Relaxed structures from a DFT study of interstitial H near the interface of HfO2/SiO2 on Si(110)

They can include metastable forms and reference structures, such as a clean host or a free molecule. Learned potentials proposed many of the starting structures, and made any amorphous part.

A periodic cell (H5Hf34O130Si122, charge -1), relaxed in r2SCAN:
291
Lattice="10.8885 0 0 0 11.549 0 -0.6497 0.8591 35.8661" pbc="T T T"
Si 2.413 5.869 0.161
Si 6.72 7.992 0.247
Si 2.551 9.878 0.248
Si 6.764 3.974 0.325
Si 8.026 6.013 0.26
Si 1.188 7.924 0.311
Si 7.918 10.05 0.334
Si 1.238 0.244 0.549
Si 6.509 0.389 0.515
Si 8.112 2.064 0.492
Si 2.594 2.151 0.458
Si 1.116 3.958 0.522
Si 3.936 5.988 2.067
Si 5.314 7.934 2.17
Si 3.892 9.825 2.22
Si 5.363 4.092 2.253
Si 9.34 6.001 2.257
Si 10.731 7.936 2.272
Si 9.339 9.875 2.263
Si 5.19 0.23 2.39
Si 10.775 0.194 2.444
Si 9.444 2.121 2.392
Si 3.94 2.204 2.363
Si 10.702 4.079 2.427
Si 2.601 6.018 4.101
Si 6.625 7.924 4.149
Si 6.647 0.215 4.233
Si 7.994 2.148 4.232
Si 6.667 4.101 4.21
Si 8.015 6.025 4.196
Si 1.196 7.921 4.2
Si 2.575 9.825 4.197
Si 8.003 9.839 4.205
Si 1.253 0.217 4.306
Si 2.553 2.189 4.259
Si 1.214 4.12 4.289
Si 5.29 0.234 6.144
Si 5.297 4.099 6.124
Si 3.926 6.019 6.081
Si 9.364 6.026 6.129
Si 5.293 7.932 6.088
Si 10.745 7.933 6.142
Si 3.943 9.85 6.128
Si 9.368 9.851 6.141
Si 10.731 0.233 6.171
Si 3.943 2.171 6.151
Si 9.372 2.168 6.151
Si 10.731 4.106 6.203
Si 2.583 6.016 8.047
Si 7.998 6.03 8.038
Si 6.623 7.946 8.023
Si 1.229 0.235 8.056
Si 6.644 0.247 8.062
Si 2.582 2.169 8.071
Si 8.016 2.173 8.078
Si 1.224 4.095 8.12
Si 6.647 4.094 8.054
Si 1.231 7.951 8.056
Si 2.59 9.869 8.07
Si 7.997 9.86 8.069
Si 9.435 6.037 9.896
Si 5.254 7.957 9.942
Si -0.159 11.778 9.926
Si 5.286 0.249 9.985
Si 3.902 2.175 10.021
Si 9.42 2.166 9.976
Si -0.137 4.112 10.049
Si 5.293 4.086 9.986
Si 3.929 6.003 10.003
Si -0.126 7.97 9.973
Si 9.367 9.871 9.994
Si 3.899 9.893 10.051
Si 6.731 7.934 11.748
Si 6.708 0.296 11.845
Si 6.835 4.07 11.767
Si 8.08 6.036 11.766
Si 2.388 2.215 11.858
Si 8.14 2.155 11.927
Si 1.254 7.932 11.889
Si 1.071 11.817 11.893
Si 2.567 6.004 11.952
Si 2.511 9.925 12.017
Si 8.064 9.878 11.973
Si 1.081 4.139 12.091
Si 5.197 0.475 13.624
Si 3.857 2.373 13.611
Si 5.407 4.124 13.552
Si 5.406 7.986 13.64
Si 9.298 6.015 13.746
Si 4.165 9.935 13.745
Si 10.567 0.408 13.804
Si 4.068 6.017 13.779
Si -0.09 7.803 13.783
Si 9.532 9.777 13.908
Si 10.479 4.016 14.035
Si 8.92 2.138 14.21
H 7.871 3.187 14.542
H 5.954 0.77 14.846
O 0.945 0.714 14.9
H 8.326 6.194 14.864
O 6.39 8.219 14.939
O 3.284 2.817 15.133
O 5.617 4.016 15.238
O 0.841 7.608 15.182
O 3.483 5.522 15.284
O 8.728 9.379 15.315
O 3.944 9.636 15.368
O 8.312 1.168 15.511
O 0.315 4.305 15.552
Si 4.081 4.08 15.843
Si 7.248 9.149 15.929
O 0.561 10.02 16.035
O 6.683 10.655 16.166
Si 1.186 11.485 16.271
Si 0.98 8.532 16.488
Si 7.53 0.405 16.681
O 2.709 11.341 16.793
Si 3.461 9.902 16.861
Si -0.051 4.448 17.097
O 2.447 8.653 17.168
O 4.008 3.945 17.442
O 9.466 5.293 17.368
O 7.193 8.393 17.351
O 0.403 0.573 17.511
O 6.487 1.296 17.589
O -0.029 8.109 17.663
O 8.645 11.408 17.739
O 10.553 3.014 17.791
O 1.106 5.184 17.977
O 4.5 9.94 18.111
Si 0.459 1.826 18.498
Si 8.694 5.7 18.7
O 7.099 5.816 18.659
O 1.942 2.215 19.043
Si 6.514 1.729 19.149
O 9.026 7.285 19.139
Hf 6.887 7.886 19.184
Si 10.51 7.996 19.212
Hf 3.66 3.675 19.349
O 7.32 3.095 19.353
Si 1.268 5.505 19.577
Hf 9.158 11.114 19.562
O 4.797 7.89 19.66
Si 4.225 9.463 19.651
O 5.004 2.017 19.786
O -0.235 1.182 19.858
O 2.85 5.544 19.854
O 0.614 6.955 19.943
O 7.719 9.559 19.948
O 10.393 9.411 20.002
O 7.266 0.571 20.053
O 9.028 4.932 20.093
O 2.723 9.762 20.13
O 0.59 4.323 20.449
O 5.04 4.745 20.476
Hf 7.019 4.509 20.71
O 5.202 10.104 20.772
O 6.711 6.672 21.02
Hf 1.612 1.473 21.121
O 3.005 2.95 21.165
Hf 4.496 6.601 21.396
Hf 6.905 10.697 21.635
O 9.023 11.223 21.607
O 3.179 12.012 21.826
Hf 10.116 4.595 21.916
Hf 4.6 2.074 21.989
O 3.098 7.928 22.015
O 0.735 11.185 22.011
O 6.393 3.037 22.071
O 9.549 7.401 22.09
Hf 2.494 9.973 22.134
Hf 9.989 9.383 22.263
O 8.1 4.975 22.526
O 5.668 11.98 22.644
O 9.442 2.82 22.691
O 7.809 9.158 22.671
O 3.42 5.539 22.792
Hf 7.743 7.071 22.817
O 1.01 2.175 22.865
O 0.958 8.746 22.946
O 0.534 5.513 22.972
O 5.611 7.371 23.098
Hf 10.145 0.84 23.242
Hf 1.797 6.945 23.442
O 3.763 2.865 23.745
Hf 7.587 2.872 23.751
O 3.789 9.987 23.76
O 8.244 0.933 23.927
O 9.832 10.456 23.932
O 5.991 4.662 24.45
Hf 4.024 4.805 24.532
Hf 4.886 8.462 24.611
O 6.285 10.105 24.635
Hf 4.965 11.649 24.578
O 6.051 1.849 24.801
Hf 1.914 2.277 24.759
O 8.354 6.671 24.757
O 3.34 7.091 24.833
O 0.196 1.125 25.026
O 3.127 0.741 25.269
O 2.085 4.262 25.277
O 0.695 6.781 25.356
Hf 8.283 10.519 25.4
O 7.964 3.487 25.652
Hf 7.159 5.417 26.018
O 5.88 7.061 26
O 9.692 9.171 26.016
Hf 9.804 7.298 26.122
O 8.883 11.999 26.499
O 4.516 9.214 26.598
O 5.265 11.789 26.643
Hf 6.45 2.316 26.742
O 3.902 5.393 26.653
Hf 1.757 5.66 26.805
O 1.606 2.035 26.898
O 7.372 9.824 27.076
Hf -0.102 12.052 27.055
O 4.404 2.547 27.184
O 8.582 6.116 27.343
Hf 3.259 0.776 27.418
O 6.241 4.247 27.412
O 1.748 10.817 27.38
Hf 4.472 7.318 27.457
O 0.148 4.647 27.567
O 2.459 7.531 27.605
Hf 5.729 10.187 27.919
O -0.108 7.384 27.988
Hf 1.128 9.02 28.261
Hf 4.402 4.162 28.417
O 6.812 1.616 28.526
O -0.426 1.741 28.495
O 2.463 4.543 28.482
O -0.495 10.433 28.466
Hf 1.044 3.027 28.709
O 5.362 8.481 28.94
Hf 9.781 5.656 28.983
O 4.915 6.039 29.029
O 4.301 11.42 29.025
O 2.641 1.819 29.272
O 8.259 4.609 29.735
O 8.041 11.274 29.662
Si 9.507 10.614 29.821
Si 7.313 1.14 29.973
O 0.201 4.328 30.135
O 1.745 8.962 30.072
O 4.701 3.277 30.306
O 9.201 9.136 30.292
Hf 4.114 1.127 30.597
O 8.348 2.177 30.627
Hf 5.364 7.199 30.635
O 9.757 6.72 30.657
O 6.04 0.894 30.93
O -0.472 11.446 30.863
O 7.232 7.506 31.046
Si 8.179 3.725 31.077
Si 8.792 7.881 31.199
O 4 8.386 31.372
Si 2.405 8.47 31.486
O 0.436 2.289 31.619
Si 0.062 3.876 31.705
Si 5.198 4.027 31.709
O 4.829 5.574 31.707
O 6.795 3.883 31.888
O 1.809 7.013 31.874
Si -0.22 0.872 32.112
O 9.4 4.059 32.116
O 3.29 11.748 32.112
O 1.112 4.64 32.663
O 9.012 8.353 32.732
O 1.998 9.48 32.67
O 4.421 3.078 32.797
O 9.286 1.103 32.911
Si 2.28 11.003 33.134
O 0.856 11.756 33.099
Si 1.297 6.187 33.158
O -0.172 6.63 33.632
Si 9.597 7.693 34.066
Si 4.357 3.056 34.431
O 2.284 6.419 34.445
Si 8.973 1.165 34.489
O 2.759 10.94 34.691
O 8.142 2.505 34.887
O 2.813 3.074 34.907
O 5.123 4.412 34.916
O 8.433 6.902 34.859
H 5.171 8.832 34.918
O 8.201 11.341 34.894
O 5.041 1.69 34.988
O -0.611 8.847 34.974
O -0.493 1.293 35.208
H -0.474 4.641 35.245

A periodic cell (H5Hf34O130Si122, charge +1), relaxed in r2SCAN:
291
Lattice="10.8885 0 0 0 11.549 0 -0.6497 0.8591 35.8661" pbc="T T T"
Si 2.396 5.853 0.159
Si 6.704 7.972 0.246
Si 2.541 9.866 0.244
Si 6.755 3.96 0.329
Si 8.015 5.998 0.254
Si 1.179 7.911 0.313
Si 7.897 10.032 0.329
Si 6.492 0.373 0.517
Si 8.095 2.047 0.504
Si 2.578 2.135 0.453
Si 1.099 3.941 0.522
Si 1.225 0.226 0.551
Si 3.922 5.964 2.071
Si 5.3 7.909 2.172
Si 3.883 9.803 2.219
Si 5.351 4.071 2.259
Si 9.33 5.98 2.256
Si 10.719 7.915 2.277
Si 9.324 9.851 2.262
Si 5.176 0.207 2.396
Si 10.759 0.17 2.443
Si 9.431 2.099 2.407
Si 3.928 2.182 2.36
Si 10.688 4.056 2.431
Si 2.587 5.988 4.103
Si 6.635 0.187 4.238
Si 7.979 2.12 4.248
Si 6.656 4.074 4.214
Si 8.003 5.998 4.195
Si 1.186 7.894 4.203
Si 6.612 7.895 4.15
Si 2.563 9.797 4.194
Si 7.988 9.809 4.204
Si 1.243 0.188 4.296
Si 2.539 2.16 4.252
Si 1.202 4.091 4.292
Si 5.275 0.202 6.148
Si 3.929 2.139 6.142
Si 5.281 4.067 6.124
Si 3.909 5.983 6.084
Si 9.358 5.995 6.124
Si 5.275 7.896 6.088
Si 10.739 7.899 6.145
Si 3.929 9.818 6.126
Si 9.355 9.814 6.139
Si 10.717 0.197 6.152
Si 9.363 2.132 6.169
Si 10.717 4.071 6.205
Si 1.216 0.197 8.027
Si 6.642 4.063 8.046
Si 7.989 5.995 8.029
Si 6.605 7.897 8.02
Si 6.628 0.208 8.07
Si 2.568 2.135 8.06
Si 7.995 2.135 8.099
Si 1.204 4.054 8.126
Si 2.571 5.967 8.056
Si 1.224 7.909 8.062
Si 2.578 9.829 8.069
Si 7.973 9.815 8.064
Si 9.406 6.004 9.899
Si 5.23 7.888 9.936
Si 10.685 11.741 9.873
Si 9.397 2.136 10.013
Si 3.914 2.158 9.992
Si 5.319 4.045 9.989
Si 3.907 5.932 10.019
Si -0.142 7.922 9.974
Si 3.904 9.835 10.04
Si 9.349 9.818 9.986
Si 5.27 11.759 9.992
Si -0.168 4.082 10.058
Si 1.204 11.765 11.693
Si 2.412 2.222 11.82
Si 6.837 4.03 11.813
Si 8.076 6 11.787
Si 6.658 7.857 11.777
Si 1.251 7.876 11.876
Si 7.968 9.815 11.917
Si 6.645 11.791 11.897
Si 8.099 2.07 11.983
Si 2.548 5.944 11.983
Si 2.539 9.847 12.006
Si 1.019 4.084 12.112
Si 5.367 4.114 13.549
Si 3.825 2.365 13.612
Si 5.14 0.462 13.658
Si 0.083 0.579 13.656
Si 5.353 7.995 13.687
Si 4.045 6.008 13.813
Si 9.252 5.98 13.798
Si -0.016 7.675 13.807
Si 9.325 9.378 13.825
Si 4.108 9.936 13.791
H 10.196 10.729 13.954
Si 9.167 1.98 14.139
Si 10.451 4.02 14.162
O 1.339 0.597 14.71
H 5.837 0.765 14.911
H 8.289 6.221 14.908
O 6.33 8.288 14.973
O 3.27 2.809 15.133
O 5.624 3.971 15.217
O 0.851 7.697 15.224
O 3.49 5.491 15.307
O 8.715 9.207 15.317
O 8.26 1.439 15.413
O 3.873 9.702 15.414
O 0.273 4.257 15.648
Si 4.095 4.049 15.869
Si 7.215 9.185 15.976
O 0.559 10.154 16.076
O 6.853 10.765 16.064
Si 1.3 11.584 16.229
Si 0.939 8.644 16.532
Si 7.613 0.545 16.646
Si 3.451 9.925 16.942
O 2.723 11.38 16.944
O 0.444 1.035 17.1
Si -0.104 4.522 17.197
O 2.401 8.706 17.221
O 9.43 5.408 17.354
O 7.12 8.484 17.394
O 6.531 1.382 17.533
O 4.035 3.924 17.45
O 8.778 11.586 17.644
O -0.114 8.219 17.652
O 10.442 3.167 17.997
O 1.091 5.283 17.977
O 4.532 9.939 18.137
Si 0.462 1.92 18.436
O 7.065 5.893 18.641
Si 8.656 5.771 18.712
O 1.928 2.296 19.017
Si 6.504 1.794 19.121
O 9.001 7.347 19.156
Hf 6.849 7.928 19.246
Si 10.479 8.063 19.22
O 7.307 3.158 19.331
Hf 3.65 3.722 19.378
Hf 9.103 11.146 19.537
Si 1.273 5.593 19.587
O -0.153 1.054 19.692
O 4.773 7.909 19.687
Si 4.232 9.487 19.695
O 4.996 2.057 19.751
O 2.856 5.602 19.842
O 0.63 7.054 19.915
O 7.716 9.621 19.914
O 7.247 0.608 19.989
O 10.376 9.477 19.998
O 9.002 4.988 20.085
O 2.734 9.815 20.146
O 0.582 4.428 20.458
O 5.03 4.776 20.51
Hf 7.008 4.541 20.728
O 5.238 10.115 20.789
O 6.712 6.71 21.025
Hf 1.615 1.458 21.098
O 2.992 2.963 21.151
Hf 4.489 6.636 21.445
O 9.025 11.296 21.567
Hf 6.916 10.762 21.662
O 3.183 12.034 21.814
Hf 10.107 4.666 21.928
Hf 4.591 2.116 22.008
O 3.09 7.966 22.03
O 0.727 11.203 22.006
O 6.399 3.058 22.06
O 9.555 7.434 22.086
Hf 2.492 9.998 22.167
Hf 9.999 9.429 22.253
O 8.086 5.021 22.532
O 7.812 9.198 22.623
O 5.658 12.021 22.644
O 9.454 2.877 22.683
O 1.021 2.174 22.838
O 3.405 5.572 22.811
Hf 7.75 7.113 22.834
O 0.53 5.546 23.003
O 0.95 8.78 22.965
O 5.617 7.404 23.11
Hf 10.142 0.887 23.248
Hf 1.788 6.978 23.477
O 3.763 2.897 23.739
Hf 7.587 2.919 23.758
O 3.79 10.02 23.775
O 8.235 0.983 23.899
O 9.803 10.496 23.91
O 5.993 4.69 24.45
Hf 4.027 4.843 24.557
Hf 4.895 8.496 24.637
O 6.3 10.135 24.62
Hf 4.974 11.686 24.596
O 6.054 1.885 24.803
Hf 1.912 2.304 24.762
O 8.355 6.724 24.764
O 3.349 7.122 24.843
O 0.19 1.16 25.023
O 3.133 0.775 25.269
O 2.088 4.286 25.285
O 0.698 6.814 25.372
Hf 8.286 10.541 25.422
O 7.972 3.523 25.655
Hf 7.164 5.447 26.03
O 5.878 7.086 26.007
O 9.724 9.219 26.016
Hf 9.81 7.341 26.139
O 8.877 12.036 26.497
O 4.527 9.243 26.611
O 5.282 11.811 26.649
O 3.902 5.42 26.663
Hf 6.458 2.344 26.751
Hf 1.755 5.683 26.826
O 1.604 2.054 26.898
O 7.377 9.824 27.076
Hf -0.101 12.073 27.063
O 4.409 2.571 27.185
O 8.586 6.146 27.347
Hf 3.262 0.8 27.425
O 6.242 4.276 27.413
O 1.747 10.844 27.386
Hf 4.474 7.343 27.475
O 0.147 4.667 27.578
O 2.462 7.555 27.618
Hf 5.743 10.209 27.94
O -0.104 7.408 27.996
Hf 1.131 9.047 28.273
Hf 4.405 4.179 28.428
O 6.807 1.653 28.538
O -0.424 1.754 28.504
O 2.465 4.561 28.49
O -0.501 10.452 28.471
Hf 1.043 3.046 28.714
Hf 9.778 5.671 28.993
O 4.913 6.058 29.039
O 5.367 8.504 28.955
O 4.303 11.44 29.028
O 2.644 1.838 29.272
O 8.028 11.293 29.649
O 8.258 4.624 29.744
Si 9.493 10.628 29.822
Si 7.309 1.161 29.98
O 0.198 4.338 30.144
O 1.74 8.98 30.086
O 4.698 3.292 30.313
O 9.176 9.152 30.295
Hf 4.111 1.141 30.604
O 8.348 2.19 30.639
O 9.759 6.739 30.663
Hf 5.36 7.211 30.65
O 6.035 0.909 30.937
O -0.488 11.454 30.87
Si 8.176 3.74 31.086
O 7.228 7.508 31.066
Si 8.786 7.894 31.204
O 3.995 8.399 31.384
Si 2.4 8.481 31.496
O 0.427 2.295 31.631
Si 0.056 3.882 31.712
Si 5.195 4.04 31.716
O 4.822 5.585 31.722
O 6.792 3.895 31.899
O 1.805 7.024 31.887
Si -0.23 0.878 32.117
O 9.396 4.073 32.127
O 3.281 11.762 32.121
O 1.108 4.643 32.673
O 9.015 8.361 32.74
O 1.992 9.487 32.685
O 4.419 3.082 32.803
O 9.274 1.104 32.92
Si 2.271 11.012 33.136
O 0.844 11.763 33.111
Si 1.296 6.189 33.162
O -0.168 6.633 33.66
Si 9.589 7.691 34.069
Si 4.344 3.048 34.431
Si 8.957 1.152 34.491
O 2.282 6.407 34.458
O 2.749 10.945 34.7
O 8.13 2.491 34.907
O 2.8 3.061 34.911
O 5.104 4.401 34.937
O 8.423 6.894 34.861
H 5.141 8.809 34.929
O 8.182 11.328 34.898
O 5.023 1.683 34.999
O 10.252 8.841 35
O -0.517 1.272 35.228
H -0.505 4.625 35.257

A periodic cell (H5Hf34O130Si122, net moment 1 μB), relaxed in r2SCAN:
291
Lattice="10.8885 0 0 0 11.549 0 -0.6497 0.8591 35.8661" pbc="T T T"
Si 2.417 5.866 0.146
Si 6.726 7.989 0.231
Si 2.557 9.879 0.236
Si 6.772 3.974 0.319
Si 8.032 6.011 0.254
Si 1.196 7.923 0.299
Si 7.923 10.049 0.31
Si 2.597 2.151 0.449
Si 1.243 0.243 0.536
Si 6.517 0.388 0.505
Si 8.118 2.065 0.493
Si 1.12 3.958 0.514
Si 3.944 5.983 2.057
Si 5.374 4.091 2.248
Si 9.353 6 2.25
Si 5.322 7.929 2.155
Si 3.905 9.823 2.207
Si 9.352 9.87 2.233
Si 3.952 2.203 2.35
Si 10.745 7.933 2.265
Si 5.2 0.228 2.381
Si 10.783 0.191 2.428
Si 9.454 2.12 2.393
Si 10.712 4.077 2.424
Si 2.615 6.011 4.094
Si 6.638 7.918 4.131
Si 6.663 0.211 4.219
Si 8.007 2.145 4.237
Si 2.568 2.187 4.243
Si 6.684 4.099 4.203
Si 8.031 6.023 4.189
Si 1.214 7.917 4.193
Si 2.592 9.821 4.187
Si 8.016 9.832 4.169
Si 1.272 0.214 4.279
Si 1.228 4.115 4.283
Si 5.307 0.233 6.129
Si 10.749 0.227 6.135
Si 3.964 2.172 6.13
Si 5.319 4.097 6.118
Si 3.942 6.01 6.075
Si 9.389 6.024 6.118
Si 5.309 7.922 6.07
Si 10.771 7.928 6.137
Si 3.963 9.845 6.119
Si 9.388 9.844 6.092
Si 9.391 2.162 6.159
Si 10.747 4.101 6.199
Si 1.26 0.232 8.004
Si 6.662 0.243 8.047
Si 2.604 2.172 8.045
Si 6.676 4.099 8.047
Si 2.607 6.001 8.05
Si 8.032 6.027 8.031
Si 6.645 7.928 7.997
Si 8.008 9.851 8.001
Si 8.036 2.169 8.097
Si 1.24 4.088 8.118
Si 1.259 7.941 8.058
Si 2.615 9.86 8.066
Si 9.465 6.04 9.897
Si 5.27 7.925 9.912
Si 9.39 9.862 9.897
Si -0.134 11.768 9.858
Si 5.288 0.25 9.959
Si 3.938 2.196 9.984
Si 9.458 2.165 10.002
Si 5.344 4.085 9.99
Si 3.931 5.983 10.025
Si -0.095 7.97 9.977
Si 3.936 9.863 10.046
Si -0.11 4.117 10.065
Si 6.734 7.901 11.719
Si 1.232 11.799 11.717
Si 2.445 2.24 11.823
Si 6.892 4.061 11.792
Si 8.13 6.03 11.781
Si 8.029 9.867 11.809
Si 6.7 11.828 11.821
Si 1.227 7.943 11.945
Si 8.154 2.1 11.963
Si 2.575 6.026 12.007
Si 2.591 9.879 12.037
Si 1.087 4.127 12.13
Si 5.42 4.142 13.529
Si 5.24 0.49 13.623
Si 3.891 2.379 13.59
Si 9.523 9.843 13.585
Si -0.077 11.777 13.609
Si 5.524 8.029 13.682
Si 9.273 6.018 13.817
Si 4.133 6.063 13.807
Si -0.163 7.867 13.845
Si 4.247 9.956 13.805
Si 9.273 1.935 14.097
Si 10.484 4.032 14.146
O 1.212 11.728 14.672
O 6.69 8.302 14.821
H 5.983 0.762 14.861
H 8.245 6.135 14.885
O 3.313 2.826 15.106
O 5.665 3.991 15.205
O 0.793 7.86 15.213
O 3.546 5.525 15.29
O 8.326 1.487 15.404
O 4.178 9.794 15.466
O 0.27 4.236 15.671
Si 4.131 4.072 15.834
O 7.07 10.7 16.023
Si 7.231 9.08 16.127
O 8.823 8.765 16.328
Si 1.214 11.495 16.253
H 9.388 9.548 16.373
O 0.387 10.119 16.542
Si 7.695 0.55 16.596
Si 0.986 8.599 16.625
Si 3.527 9.968 16.912
O 2.687 11.353 16.867
O 0.494 1.156 16.974
O 2.529 8.695 17.079
Si -0.156 4.468 17.204
O 9.379 5.36 17.333
O 4.052 3.946 17.423
O 6.483 8.435 17.392
O 6.562 1.33 17.491
O 8.852 11.638 17.641
O 0.187 7.914 17.816
O 10.365 3.127 18.027
O 1.026 5.185 18.053
O 4.464 10.067 18.218
Si 0.45 1.902 18.387
O 7.016 5.867 18.632
Si 8.609 5.76 18.676
O 1.912 2.299 18.985
Si 6.5 1.762 19.071
O 8.943 7.357 19.051
Hf 6.757 7.898 19.228
O 7.285 3.137 19.305
Hf 3.629 3.688 19.324
Si 10.473 7.935 19.287
Hf 9.109 11.088 19.505
O -0.111 0.971 19.628
O 4.984 2.025 19.703
Si 1.189 5.45 19.665
O 4.68 7.903 19.696
Si 4.164 9.49 19.71
O 7.676 9.6 19.826
O 2.775 5.534 19.894
O 7.24 0.584 19.957
O 10.355 9.384 20.005
O 8.967 5.013 20.073
O 0.452 6.843 20.111
O 2.661 9.784 20.174
O 0.533 4.237 20.513
O 4.988 4.755 20.472
Hf 6.964 4.525 20.692
O 5.186 10.079 20.814
O 6.628 6.683 21.019
Hf 1.577 1.468 21.07
O 2.979 2.937 21.123
Hf 4.42 6.606 21.419
O 9.007 11.264 21.53
Hf 6.879 10.753 21.603
O 3.138 12.02 21.794
Hf 10.051 4.672 21.927
Hf 4.562 2.086 21.972
O 6.362 3.038 22.034
O 3.035 7.945 22.046
O 0.68 11.192 22.013
O 9.488 7.407 22.101
Hf 9.945 9.4 22.248
Hf 2.432 9.99 22.174
O 8.02 5.003 22.517
O 7.747 9.179 22.568
O 5.636 11.996 22.626
O 9.423 2.878 22.688
O 0.992 2.149 22.834
O 3.361 5.546 22.807
Hf 7.674 7.092 22.823
O 0.492 5.528 22.998
O 0.892 8.761 22.974
O 5.555 7.382 23.107
Hf 10.109 0.869 23.233
Hf 1.746 6.96 23.47
O 3.737 2.871 23.717
Hf 7.548 2.913 23.735
O 3.748 10.012 23.775
O 8.2 0.977 23.877
O 9.736 10.479 23.895
O 5.962 4.675 24.439
Hf 3.994 4.812 24.538
Hf 4.842 8.481 24.622
O 6.262 10.111 24.626
Hf 4.947 11.67 24.576
Hf 1.881 2.28 24.738
O 6.024 1.87 24.791
O 8.31 6.718 24.753
O 3.3 7.102 24.848
O 0.162 1.129 25.01
O 3.106 0.76 25.257
O 2.059 4.262 25.269
O 0.653 6.796 25.37
Hf 8.244 10.536 25.42
O 7.94 3.512 25.638
Hf 7.131 5.435 26.018
O 5.843 7.074 25.998
O 9.686 9.216 26.006
Hf 9.769 7.336 26.128
O 8.842 12.036 26.486
O 3.878 5.396 26.648
O 4.481 9.224 26.603
O 5.248 11.795 26.632
Hf 6.438 2.329 26.734
Hf 1.731 5.662 26.801
O 1.572 2.04 26.885
O 7.348 9.822 27.083
Hf -0.132 12.064 27.05
O 4.386 2.556 27.173
O 8.555 6.134 27.334
Hf 3.234 0.791 27.408
O 6.219 4.26 27.405
O 1.721 10.832 27.371
Hf 4.439 7.323 27.461
O 0.122 4.662 27.566
O 2.424 7.531 27.608
Hf 5.699 10.193 27.922
O -0.153 7.418 27.991
Hf 1.106 9.036 28.259
Hf 4.38 4.165 28.414
O 6.789 1.633 28.521
O -0.453 1.75 28.49
O 2.44 4.547 28.472
O 10.367 10.448 28.459
Hf 1.018 3.036 28.705
O 5.336 8.487 28.938
Hf 9.758 5.674 28.98
O 4.888 6.044 29.027
O 4.279 11.431 29.014
O 2.624 1.834 29.257
O 8.241 4.624 29.73
O 8.023 11.29 29.654
Si 9.486 10.627 29.818
Si 7.295 1.155 29.966
O 0.183 4.347 30.126
O 1.731 8.978 30.067
O 4.684 3.288 30.303
O 9.179 9.151 30.296
Hf 4.099 1.139 30.587
O 8.331 2.19 30.62
Hf 5.347 7.206 30.634
O 9.738 6.733 30.657
O 6.021 0.905 30.922
O -0.484 11.456 30.855
O 7.213 7.52 31.049
Si 8.165 3.738 31.072
Si 8.774 7.894 31.2
O 3.988 8.399 31.369
Si 2.392 8.482 31.479
O 0.429 2.302 31.594
Si 0.05 3.888 31.693
Si 5.186 4.038 31.704
O 4.811 5.583 31.707
O 6.782 3.897 31.885
O 1.801 7.022 31.865
Si -0.224 0.887 32.097
O 9.389 4.068 32.109
O 3.282 11.755 32.102
O 1.104 4.646 32.653
O 9.001 8.359 32.735
O 1.982 9.489 32.666
O 4.417 3.084 32.794
O 9.286 1.126 32.9
Si 1.296 6.192 33.147
Si 2.271 11.012 33.122
O 0.852 11.775 33.088
O -0.168 6.639 33.633
Si 9.597 7.698 34.061
Si 4.36 3.059 34.425
O 2.287 6.415 34.434
Si 8.975 1.172 34.476
O 2.756 10.948 34.68
O 8.152 2.512 34.891
O 2.816 3.076 34.902
O 5.125 4.412 34.918
O 8.441 6.897 34.859
H 5.173 8.823 34.907
O 8.196 11.347 34.868
O 5.044 1.694 34.984
O -0.615 8.851 34.977
O -0.494 1.284 35.203
H -0.478 4.64 35.245
